Relaxed structures from a DFT study of interstitial Na at the 90° Shockley partial in Ge (Fd-3m)

They can include metastable forms and reference structures, such as a clean host or a free molecule. Learned potentials proposed many of the starting structures, and made any amorphous part.

The defect in the dipole's cell (Ge576Na, charge +1), relaxed in r2SCAN:
577
Lattice="19.6782 -19.7375 0.0104 21.9969 19.7375 -0.0297 0 0 16.0607" pbc="T T T"
Ge 20.514 -16.853 0.011
Ge 22.794 -16.016 0.012
Ge 15.744 -13.551 0.009
Ge 22.699 -13.558 0.008
Ge 18.062 -12.729 0.012
Ge 24.978 -12.693 0.006
Ge 11.009 -10.295 0.016
Ge 18.023 -10.264 0.008
Ge 24.947 -10.251 0.003
Ge 20.344 -9.447 0.007
Ge 20.37 -6.986 0.008
Ge 27.264 -6.995 -0.005
Ge 15.73 -6.158 0.002
Ge 22.694 -6.164 0.003
Ge 29.571 -6.193 0.015
Ge 8.613 -6.145 0.009
Ge 15.83 -3.688 0.002
Ge 22.79 -3.702 0.003
Ge 29.605 -3.747 0.022
Ge 3.834 -2.878 0.018
Ge 18.201 -2.877 0.002
Ge 25.118 -2.877 -0.01
Ge 18.517 -0.425 0.009
Ge 1.145 0.419 0.024
Ge 20.85 0.42 -0.011
Ge 7.676 2.917 -0.006
Ge 21.15 2.872 0.002
Ge 35.539 2.853 -0.009
Ge 14.358 3.021 0.017
Ge 30.623 3.578 0.043
Ge 23.497 3.703 0
Ge 37.846 3.723 -0.01
Ge 16.661 3.767 0.004
Ge 30.653 6.084 0.016
Ge 16.721 6.203 0.007
Ge 23.609 6.164 -0.001
Ge 33 6.936 -0.012
Ge 19.026 7.008 0
Ge 25.951 6.974 0.001
Ge 25.983 9.443 -0.003
Ge 12.157 9.455 -0.013
Ge 19.048 9.456 0.002
Ge 14.457 10.251 0.024
Ge 21.352 10.281 -0.008
Ge 28.316 10.258 0.009
Ge 21.319 12.738 -0.012
Ge 28.291 12.737 -0.005
Ge 16.722 13.491 -0.021
Ge 23.623 13.563 -0.013
Ge 23.529 16.023 -0.017
Ge 18.901 16.833 -0.02
Ge 3.507 -0.414 0.078
Ge 7.954 0.449 0.071
Ge 14.431 12.683 0.053
Ge 31.917 -2.975 0.15
Ge 13.925 0.644 0.275
Ge 32.517 -0.634 0.677
Ge 11.606 0.65 1.304
Ge 34.919 -0.596 1.602
Ge 11.045 3.002 1.841
Ge 12.197 -6.082 1.943
Ge 12.232 -3.577 1.875
Ge 24.328 0.408 1.935
Ge 8.718 7.065 1.937
Ge 17.059 -16.843 2.017
Ge 19.353 -16.009 2.021
Ge 19.241 -13.552 2.016
Ge 26.126 -13.528 1.998
Ge 14.51 -12.791 2.016
Ge 21.543 -12.73 2.014
Ge 14.502 -10.294 2.009
Ge 21.501 -10.273 2.011
Ge 28.373 -10.252 1.983
Ge 16.842 -9.461 2.019
Ge 30.688 -9.499 2.003
Ge 9.839 -9.438 2.025
Ge 23.804 -9.442 2.012
Ge 30.675 -7.079 2.007
Ge 16.872 -6.981 2.021
Ge 23.824 -6.991 2.011
Ge 9.844 -6.928 2.012
Ge 19.216 -6.169 2.017
Ge 26.134 -6.177 2.003
Ge 5.037 -3.69 2.033
Ge 19.319 -3.702 2.021
Ge 26.205 -3.723 2
Ge 35.227 -3.038 1.969
Ge 21.666 -2.874 2.009
Ge 28.513 -2.917 2.023
Ge 7.358 -2.827 2.042
Ge 14.676 -2.815 1.987
Ge 28.804 -0.46 1.963
Ge 21.957 -0.42 1.99
Ge 17.49 0.425 2.039
Ge 39.398 0.433 1.972
Ge 4.269 2.886 2.013
Ge 17.718 2.882 2.016
Ge 24.654 2.86 1.995
Ge 34.176 3.53 1.996
Ge 27.05 3.645 1.989
Ge 20.039 3.707 2.011
Ge 6.513 3.768 1.979
Ge 13.273 3.899 1.998
Ge 27.128 6.127 1.997
Ge 34.164 6.055 1.99
Ge 20.146 6.164 2.007
Ge 13.3 6.304 2.011
Ge 29.491 6.919 2.038
Ge 15.609 7.035 2.015
Ge 22.465 6.995 2.005
Ge 29.509 9.425 2.014
Ge 15.612 9.462 2.026
Ge 22.5 9.457 2.004
Ge 17.904 10.281 2.009
Ge 24.822 10.279 2.002
Ge 17.869 12.726 2.007
Ge 24.797 12.746 1.999
Ge 20.157 13.554 1.997
Ge 27.117 13.579 2.002
Ge 20.059 16.004 1.987
Ge 22.337 16.847 1.988
Ge 22.038 19.311 1.993
Ge 32.969 -6.297 2.105
Ge 15.177 -0.384 2.085
Ge 4.676 0.435 2.086
Ge 31.715 2.748 2.12
Ge 32.916 -3.874 2.166
Ge 7.09 -0.356 2.196
Ge 31.103 0.332 2.435
Ge 11.742 -0.356 3.607
Na 33.632 -1.397 3.834
Ge 35.873 0.41 3.813
Ge 11.13 -2.765 3.909
Ge 38.243 -0.435 3.934
Ge 27.642 0.389 3.927
Ge 9.89 3.854 3.862
Ge 9.874 6.277 3.922
Ge 20.519 -16.85 4.029
Ge 22.797 -16.011 4.03
Ge 15.738 -13.568 4.019
Ge 22.691 -13.562 4.023
Ge 18.058 -12.742 4.022
Ge 24.977 -12.736 4.017
Ge 11.008 -10.304 4.027
Ge 18.024 -10.277 4.021
Ge 24.927 -10.296 4.016
Ge 20.344 -9.458 4.019
Ge 27.218 -9.487 3.999
Ge 13.335 -9.428 4.008
Ge 27.204 -7.066 4.011
Ge 20.371 -6.997 4.019
Ge 13.35 -6.923 3.985
Ge 29.515 -6.358 4.018
Ge 22.69 -6.168 4.018
Ge 8.683 -6.057 4.03
Ge 15.711 -6.129 4.027
Ge 29.42 -3.961 4.029
Ge 36.338 -3.761 4.035
Ge 22.787 -3.71 4.013
Ge 15.784 -3.647 4.035
Ge 8.671 -3.535 4.022
Ge 3.803 -2.888 4.029
Ge 18.178 -2.862 4.03
Ge 25.107 -2.886 4.009
Ge 3.484 -0.423 4.035
Ge 25.331 -0.429 3.982
Ge 1.159 0.426 4.008
Ge 20.868 0.418 4.034
Ge 28.16 2.816 4.037
Ge 14.294 2.909 3.982
Ge 21.163 2.872 4.015
Ge 35.511 2.861 3.977
Ge 7.625 3.017 4.014
Ge 16.606 3.712 4.019
Ge 23.511 3.699 4.003
Ge 37.834 3.705 3.987
Ge 16.699 6.166 4.021
Ge 23.621 6.167 4.006
Ge 33 6.922 4.01
Ge 19.008 6.984 4.013
Ge 25.966 6.979 4.002
Ge 12.161 7.072 4.015
Ge 19.038 9.435 4.011
Ge 12.152 9.491 4.023
Ge 26.003 9.459 4.004
Ge 14.467 10.241 4.042
Ge 21.341 10.27 4.011
Ge 28.341 10.293 4.012
Ge 21.309 12.727 4.007
Ge 28.339 12.79 4.004
Ge 16.717 13.528 4.023
Ge 23.611 13.553 4.004
Ge 23.507 16.01 3.997
Ge 18.912 16.846 3.994
Ge 18.496 -0.409 4.087
Ge 14.035 0.447 4.064
Ge 30.608 3.572 4.148
Ge 30.646 6.079 4.08
Ge 14.451 12.663 4.08
Ge 31.632 -3.129 4.232
Ge 8.054 0.628 4.299
Ge 31.106 -0.687 4.787
Ge 10.363 0.641 5.341
Ge 28.815 -0.652 5.779
Ge 10.924 2.982 5.87
Ge 17.029 -16.852 6.034
Ge 19.333 -16.023 6.036
Ge 19.229 -13.564 6.034
Ge 26.125 -13.512 6.039
Ge 14.556 -12.739 6.027
Ge 21.532 -12.742 6.033
Ge 14.527 -10.261 6.014
Ge 21.489 -10.286 6.031
Ge 28.383 -10.261 6.002
Ge 23.791 -9.463 6.024
Ge 30.684 -9.464 6.04
Ge 9.838 -9.445 6.036
Ge 16.86 -9.445 6.026
Ge 16.887 -6.976 6.023
Ge 23.802 -7.017 6.028
Ge 9.844 -6.939 6.033
Ge 19.229 -6.167 6.026
Ge 26.106 -6.217 6.022
Ge 12.191 -6.091 6.009
Ge 26.133 -3.781 6.034
Ge 5.019 -3.712 6.026
Ge 19.334 -3.705 6.025
Ge 12.22 -3.588 5.984
Ge 28.43 -3.037 6.037
Ge 21.679 -2.874 6.024
Ge 35.183 -2.905 6.044
Ge 7.32 -2.824 6.018
Ge 21.977 -0.422 6.035
Ge 34.981 -0.384 6.005
Ge 24.31 0.424 6.016
Ge 39.378 0.424 5.95
Ge 4.275 2.899 6.027
Ge 17.704 2.875 6.029
Ge 24.63 2.875 6.023
Ge 13.234 3.743 5.998
Ge 20.036 3.699 6.02
Ge 27.003 3.686 6.023
Ge 34.316 3.662 6.027
Ge 6.525 3.792 6.043
Ge 34.233 6.141 6.014
Ge 13.268 6.189 6.007
Ge 20.143 6.16 6.02
Ge 27.11 6.156 6.022
Ge 8.734 7.045 5.957
Ge 15.575 6.989 6.029
Ge 22.467 6.984 6.016
Ge 15.595 9.429 6.047
Ge 22.5 9.446 6.015
Ge 29.499 9.449 6.028
Ge 17.896 10.248 6.018
Ge 24.822 10.265 6.013
Ge 17.872 12.692 6.013
Ge 24.792 12.732 6.008
Ge 20.152 13.554 6.013
Ge 27.109 13.56 6.01
Ge 20.064 16.012 6.008
Ge 22.345 16.852 6.007
Ge 22.058 19.32 5.984
Ge 30.677 -7.043 6.052
Ge 32.982 -6.275 6.094
Ge 14.63 -2.814 6.068
Ge 6.809 -0.385 6.128
Ge 4.507 0.432 6.066
Ge 17.318 0.43 6.096
Ge 31.99 2.79 6.132
Ge 29.465 6.96 6.053
Ge 32.947 -3.85 6.158
Ge 14.892 -0.345 6.203
Ge 32.615 0.371 6.427
Ge 10.232 -0.389 7.619
Ge 10.852 -2.802 7.915
Ge 27.912 0.354 7.886
Ge 9.892 3.841 7.912
Ge 20.513 -16.853 8.045
Ge 22.794 -16.016 8.043
Ge 15.742 -13.553 8.043
Ge 22.699 -13.559 8.04
Ge 18.061 -12.73 8.044
Ge 24.977 -12.694 8.038
Ge 11.008 -10.296 8.045
Ge 18.022 -10.265 8.04
Ge 24.945 -10.252 8.035
Ge 13.345 -9.453 8.024
Ge 20.343 -9.448 8.039
Ge 27.247 -9.437 8.01
Ge 13.376 -6.965 8
Ge 20.368 -6.987 8.04
Ge 27.261 -6.997 8.028
Ge 15.729 -6.158 8.033
Ge 22.691 -6.165 8.037
Ge 8.613 -6.145 8.038
Ge 36.328 -3.804 8.022
Ge 8.53 -3.668 8.027
Ge 15.83 -3.688 8.033
Ge 22.783 -3.703 8.042
Ge 3.834 -2.878 8.05
Ge 18.201 -2.877 8.033
Ge 25.11 -2.878 8.04
Ge 18.518 -0.425 8.041
Ge 25.494 -0.434 7.969
Ge 38.37 -0.434 7.988
Ge 20.851 0.419 8.022
Ge 36.08 0.421 7.993
Ge 28.203 2.818 7.99
Ge 7.677 2.917 8.025
Ge 21.15 2.871 8.032
Ge 35.535 2.851 8.045
Ge 14.359 3.021 8.047
Ge 23.497 3.703 8.032
Ge 37.842 3.722 8.027
Ge 16.661 3.766 8.034
Ge 30.652 6.085 8.042
Ge 16.722 6.202 8.037
Ge 23.609 6.164 8.029
Ge 9.866 6.262 7.967
Ge 32.999 6.936 8.019
Ge 12.165 7.035 8.01
Ge 19.026 7.008 8.029
Ge 25.951 6.974 8.032
Ge 25.983 9.443 8.027
Ge 12.158 9.455 8.019
Ge 19.048 9.456 8.03
Ge 21.352 10.281 8.023
Ge 28.316 10.258 8.038
Ge 21.318 12.738 8.02
Ge 28.291 12.737 8.024
Ge 16.72 13.498 8.013
Ge 23.623 13.563 8.018
Ge 23.528 16.023 8.016
Ge 18.899 16.834 8.011
Ge 29.568 -6.197 8.052
Ge 29.601 -3.753 8.065
Ge 3.506 -0.414 8.112
Ge 1.143 0.418 8.063
Ge 7.955 0.449 8.1
Ge 30.621 3.579 8.068
Ge 14.458 10.25 8.055
Ge 14.433 12.681 8.094
Ge 31.911 -2.985 8.195
Ge 13.925 0.644 8.305
Ge 32.487 -0.645 8.714
Ge 11.606 0.649 9.334
Ge 34.79 -0.635 9.762
Ge 12.232 -3.577 9.904
Ge 11.045 3.002 9.871
Ge 19.24 -13.553 10.048
Ge 26.127 -13.527 10.029
Ge 14.508 -12.79 10.049
Ge 21.542 -12.729 10.045
Ge 14.502 -10.294 10.041
Ge 21.503 -10.272 10.042
Ge 28.376 -10.25 10.014
Ge 30.689 -9.497 10.034
Ge 23.806 -9.439 10.044
Ge 30.68 -7.078 10.042
Ge 23.828 -6.988 10.043
Ge 9.844 -6.926 10.041
Ge 19.216 -6.169 10.049
Ge 26.138 -6.171 10.037
Ge 12.197 -6.082 9.973
Ge 26.225 -3.718 10.04
Ge 35.217 -3.022 10.041
Ge 21.662 -2.873 10.046
Ge 14.675 -2.815 10.017
Ge 28.805 -0.454 10.002
Ge 21.956 -0.419 10.026
Ge 24.326 0.409 9.978
Ge 39.386 0.424 10.02
Ge 4.271 2.886 10.044
Ge 17.718 2.882 10.046
Ge 24.654 2.861 10.027
Ge 34.172 3.543 10.036
Ge 27.049 3.648 10.024
Ge 20.039 3.707 10.042
Ge 6.515 3.769 10.01
Ge 13.273 3.898 10.028
Ge 27.128 6.129 10.028
Ge 34.162 6.062 10.024
Ge 20.146 6.164 10.037
Ge 13.3 6.303 10.042
Ge 15.609 7.034 10.045
Ge 22.466 6.995 10.036
Ge 8.718 7.066 9.968
Ge 29.509 9.424 10.043
Ge 22.501 9.456 10.034
Ge 17.904 10.279 10.038
Ge 24.822 10.278 10.032
Ge 17.869 12.723 10.037
Ge 24.798 12.745 10.029
Ge 20.155 13.554 10.029
Ge 27.118 13.578 10.032
Ge 20.056 16.004 10.02
Ge 22.335 16.846 10.02
Ge 22.032 19.309 10.032
Ge 17.057 -16.849 10.052
Ge 19.351 -16.01 10.053
Ge 16.841 -9.461 10.05
Ge 9.839 -9.436 10.054
Ge 16.872 -6.981 10.053
Ge 32.967 -6.284 10.136
Ge 5.038 -3.691 10.063
Ge 19.316 -3.701 10.054
Ge 28.538 -2.914 10.079
Ge 7.358 -2.828 10.072
Ge 15.177 -0.384 10.116
Ge 4.681 0.436 10.116
Ge 17.49 0.426 10.07
Ge 31.713 2.764 10.145
Ge 29.491 6.919 10.067
Ge 15.612 9.46 10.058
Ge 32.951 -3.861 10.199
Ge 7.093 -0.356 10.226
Ge 31.101 0.357 10.445
Ge 11.742 -0.357 11.637
Ge 35.768 0.359 11.846
Ge 11.13 -2.765 11.94
Ge 9.89 3.854 11.892
Ge 15.732 -13.579 12.05
Ge 24.982 -12.727 12.047
Ge 24.939 -10.284 12.046
Ge 20.344 -9.459 12.05
Ge 27.231 -9.467 12.029
Ge 13.335 -9.426 12.039
Ge 20.373 -6.997 12.05
Ge 27.23 -7.04 12.041
Ge 13.349 -6.921 12.016
Ge 29.539 -6.309 12.045
Ge 22.692 -6.166 12.049
Ge 22.793 -3.709 12.045
Ge 25.115 -2.884 12.042
Ge 25.345 -0.428 12.019
Ge 38.184 -0.438 11.961
Ge 1.168 0.428 12.035
Ge 27.66 0.383 11.976
Ge 35.495 2.83 12.007
Ge 14.294 2.909 12.012
Ge 21.163 2.874 12.046
Ge 7.625 3.016 12.044
Ge 16.606 3.712 12.049
Ge 23.512 3.7 12.036
Ge 37.818 3.69 12.017
Ge 23.621 6.167 12.038
Ge 9.874 6.277 11.952
Ge 32.997 6.931 12.04
Ge 19.009 6.983 12.043
Ge 25.967 6.98 12.034
Ge 12.161 7.071 12.046
Ge 19.038 9.434 12.04
Ge 26.003 9.459 12.034
Ge 21.341 10.269 12.041
Ge 28.342 10.291 12.043
Ge 21.309 12.726 12.037
Ge 28.34 12.789 12.034
Ge 23.612 13.551 12.034
Ge 23.507 16.008 12.026
Ge 18.905 16.848 12.025
Ge 20.524 -16.849 12.059
Ge 22.801 -16.007 12.06
Ge 22.695 -13.557 12.053
Ge 18.053 -12.747 12.052
Ge 11.006 -10.298 12.057
Ge 18.022 -10.281 12.051
Ge 8.683 -6.057 12.06
Ge 15.711 -6.128 12.057
Ge 29.564 -3.905 12.06
Ge 36.341 -3.776 12.068
Ge 15.782 -3.647 12.065
Ge 8.672 -3.535 12.053
Ge 3.804 -2.889 12.059
Ge 18.175 -2.861 12.061
Ge 3.49 -0.424 12.063
Ge 18.495 -0.408 12.119
Ge 14.035 0.447 12.094
Ge 20.867 0.419 12.068
Ge 28.162 2.814 12.069
Ge 30.645 6.082 12.111
Ge 16.699 6.165 12.051
Ge 12.152 9.49 12.053
Ge 14.465 10.243 12.072
Ge 14.449 12.664 12.107
Ge 16.719 13.519 12.053
Ge 31.793 -3.006 12.217
Ge 30.607 3.577 12.178
Ge 8.056 0.628 12.329
Ge 31.235 -0.653 12.751
Ge 10.364 0.64 13.372
Ge 28.915 -0.645 13.784
Ge 10.924 2.982 13.901
Ge 14.528 -10.258 14.043
Ge 28.384 -10.26 14.031
Ge 26.117 -6.206 14.048
Ge 12.191 -6.09 14.04
Ge 12.219 -3.587 14.015
Ge 28.476 -3.022 14.037
Ge 35.165 -2.922 14.044
Ge 7.32 -2.824 14.049
Ge 34.888 -0.455 13.955
Ge 24.316 0.423 14.047
Ge 39.38 0.416 13.954
Ge 13.234 3.743 14.029
Ge 34.316 3.677 14.046
Ge 13.268 6.189 14.037
Ge 34.233 6.152 14.041
Ge 8.734 7.046 13.987
Ge 22.467 6.984 14.046
Ge 22.5 9.446 14.046
Ge 17.897 10.243 14.049
Ge 24.822 10.264 14.044
Ge 17.874 12.684 14.041
Ge 24.792 12.731 14.039
Ge 20.152 13.554 14.042
Ge 27.11 13.559 14.04
Ge 20.064 16.012 14.035
Ge 22.346 16.851 14.035
Ge 22.061 19.319 14.003
Ge 17.031 -16.859 14.057
Ge 19.332 -16.024 14.063
Ge 19.229 -13.564 14.063
Ge 26.126 -13.511 14.069
Ge 14.557 -12.736 14.056
Ge 21.534 -12.74 14.062
Ge 21.492 -10.284 14.06
Ge 23.796 -9.458 14.053
Ge 30.683 -9.464 14.068
Ge 9.837 -9.444 14.067
Ge 16.861 -9.444 14.055
Ge 16.888 -6.975 14.052
Ge 23.812 -7.01 14.056
Ge 30.676 -7.043 14.076
Ge 9.843 -6.938 14.064
Ge 32.975 -6.27 14.118
Ge 19.229 -6.165 14.055
Ge 26.173 -3.77 14.052
Ge 5.019 -3.712 14.056
Ge 19.334 -3.704 14.054
Ge 21.679 -2.872 14.052
Ge 14.629 -2.813 14.099
Ge 21.98 -0.421 14.066
Ge 4.51 0.433 14.095
Ge 17.316 0.431 14.127
Ge 4.277 2.9 14.057
Ge 17.704 2.875 14.06
Ge 24.633 2.876 14.054
Ge 20.035 3.7 14.051
Ge 27.007 3.685 14.054
Ge 6.526 3.793 14.072
Ge 20.143 6.161 14.051
Ge 27.111 6.155 14.053
Ge 15.574 6.989 14.06
Ge 29.465 6.96 14.085
Ge 15.594 9.429 14.076
Ge 29.499 9.449 14.06
Ge 32.95 -3.849 14.174
Ge 6.811 -0.385 14.158
Ge 14.891 -0.345 14.234
Ge 31.994 2.809 14.167
Ge 32.617 0.399 14.455
Ge 10.232 -0.389 15.65
Ge 36.112 0.436 15.85
Ge 10.851 -2.802 15.946
Ge 27.944 0.341 15.885
Ge 9.892 3.841 15.942
Ge 27.248 -9.435 16.039
Ge 13.376 -6.964 16.031
Ge 36.333 -3.814 16.008
Ge 25.514 -0.434 15.992
Ge 38.387 -0.434 15.998
Ge 28.208 2.809 16.019
Ge 9.866 6.262 15.996
Ge 12.165 7.035 16.04
Ge 13.345 -9.453 16.054
Ge 8.529 -3.668 16.058
